First-principles data

| formula | case | theory | remark | r(O-Hf) [Å] | d(O–Hf_ads) [Å] | hydrogen-bond distance to the H of the donor O–H group [Å] |
|---|---|---|---|---|---|---|
| HfO2(-111) (monoclinic, hydroxylated, 2.3 terminal OH nm⁻² + 2.3 bridging OH nm⁻²) | surface O atom (bonded to Hf, and to Hf of the adsorbate; accepting an H bond from O; level with the adsorbate-free surface's top heavy atom) beside the adsorbed product of the step O-Hf(NEtMe)3* → O-Hf(NEtMe)(NMeCHMe)* + HNEtMe (earlier: Hf(NEtMe)4 binds at O-H and loses NEtMe as HNEtMe), coverage = 0.76/nm2 | r²SCAN+rVV10 | the product may have lower forms | 2.04 | 1.92 | 1.99 |